| formula | symmetry | case | theory | remark | result |
|---|---|---|---|---|---|
| Ba2CdAlSi2 | P-6m2 | - | r²SCAN | - | net magnetic moment 0.00 μB per atom |
| Cs2FeO(PO4) | P21/m | - | r2SCAN+U | - | theoretical band gap 3.13 eV |
| Ir1 Te1 | P6₃/mmc, hexagonal | - | r²SCAN | - | bulk modulus 158 GPa |
| Au1 Lu1 P1 | P6₃/mmc, hexagonal | - | r²SCAN | - | net magnetic moment 0.00 μB per atom |
| Lu3 Rb2 S4 Sb1 | R3̄m, rhombohedral | - | HSE06 | - | theoretical least direct gap 1.55 eV |
| (CNCl)3(CO2) | Pmm2 | - | r²SCAN | - | formation energy -0.08 eV per atom |
| C4 Co1 N3 | R3̄c, rhombohedral | - | r2SCAN+rVV10 | - | volume 10.5 Å³ per atom |
| F3 Fe1 N1 | R3̄m, rhombohedral | - | r2SCAN+U | - | largest atomic moment 4.10 μB; magnetisation 0.00 T; lead of parallel spins over the best other order -84 meV per magnetic atom |
| orthorhombic perovskite CsEuBr3 | Pnma | - | r²SCAN | - | formation energy -2.24 eV per atom |
| As1 Cl1 O4 Th1 | C2/m, monoclinic | - | r²SCAN | - | volume 17.2 Å³ per atom |
| Cl4 H1 N1 | P2₁/m, monoclinic | - | r2SCAN+D4 | - | volume 22.2 Å³ per atom |
| B1 S3 Y1 | Pna2₁, orthorhombic | - | DD-RSH-CAM with spin-orbit coupling | - | theoretical excess of the least direct gap over the band gap by DD-RSH-CAM 0.06 eV |
| Ba2Bi2O2Te3 | C2/m | - | HSE06 | - | theoretical band gap 1.70 eV |
| Li6Mo2O9 | R-3m | - | r²SCAN | - | density 2.78 g/cm³; energy above competing phases 87 meV/atom; cohesive energy 4.94 eV/atom |
| As2 Mn2 Ni1 Pd1 | P4/nmm, tetragonal | - | r²SCAN | - | volume 15.3 Å³ per atom |
| Cr1 O5 Si1 Ti1 | C2/c, monoclinic | - | r2SCAN+U | - | theoretical least direct gap 1.60 eV |
| Cl1 H3 Mg2 O3 | Pm, monoclinic | - | rev-vdW-DF2 | - | volume 11.0 Å³ per atom |
| Cs1 In1 P2 | P2₁, monoclinic | - | r2SCAN+rVV10 | - | formation energy -0.51 eV per atom |
| LiLuO2 | P21/c | compare: structure | PBEsol | - | volume in PBEsol 10.26 Å³ per atom; formation energy in PBEsol -2.950 eV per atom |
| Al5 K2 O16 Sb3 | P1, triclinic | - | r²SCAN | - | density 4.75 g/cm³; energy above competing phases 11 meV/atom; cohesive energy 5.28 eV/atom |
| Au2 K1 Lu3 O6 | R3̄m, rhombohedral | - | PBE | - | formation energy -2.37 eV per atom |
| Ge1 Ni2 Se4 | P4̄m2, tetragonal | - | r2SCAN+rVV10 | the magnetic order is undecided | largest atomic moment 0.87 μB; magnetisation 0.00 T; size of the spin polarisation at Fermi level 0.0 %; lead of parallel spins over the best other order -1 meV per magnetic atom |
| B1 C2 Gd1 Mg1 | C2/m, monoclinic | - | r²SCAN | - | shear modulus 49 GPa; Young's modulus 127 GPa |
| LiVF3 | Fdd2 | - | r2SCAN+rVV10 | - | net magnetic moment 0.00 μB per atom |